First-principles data

With the RPA on formation and cohesion (on r2SCAN's orbitals), we obtain for tetragonal HgNa2GeSe4 in I-42m a formation energy by the RPA of -0.74 eV per atom and a cohesive energy by the RPA of 2.71 eV per atom.